Calculated properties

formula & case & method & remark & Bi 4f7/2 binding energy (referenced to the Fermi level, calibrated to one measured line) [eV] \\
\hline
adsorbate-free Cu(111) & Bi atom (bonded to 3 Cu of the surface) of reacted BiCl3 (split into Bi (on Cu) and 3 × Cl (on Cu)), θ = 1.14 nm⁻² & RPBE ΔSCF on r2SCAN+rVV10 geometries & its lab check passed, but had no case like this; its calibration, in a metal, may not carry over; other products may be lower & 156.37 \\